Computed values

formula & case & functional & remark & calculated harmonic O-H stretch frequency [cm^-1] & d_O-H [Å] & net Bader charge of H [e] \\
\hline
H interstitial in amorphous In-Si-Zn-O (In:Si:Zn = 3:1:2) & charge state +1, H forms a hydroxyl on an O with two Zn neighbours (2.03, 2.06 Å) and one In (2.29 Å), nearest other O 1.8 Å from H & DFT (r2SCAN) & a learned potential made the glass; this method's wavenumbers just missed their lab check & 3127 & 0.996 & 0.60 \\
interstitial H in amorphous In-Ga-Zn oxide (In:Ga:Zn = 2:1:2) & charge +1, as a hydroxyl whose O is bonded to Zn at 2.03 Å, Zn at 2.20 Å, In at 2.28 Å, with the next O 2.09 Å from H & DFT (r2SCAN) & a learned potential made the glass; this method's wavenumbers just missed their lab check & 3692 & 0.968 & 0.58 \\
interstitial H in amorphous In-W oxide (In:W = 5:1) & charge +1, as a hydroxyl whose O is bonded to In at 2.13 Å, In at 2.33 Å, with the next O 2.52 Å from H & DFT (r2SCAN) & a learned potential made the glass; this method's wavenumbers just missed their lab check & 3732 & 0.968 & 0.57 \\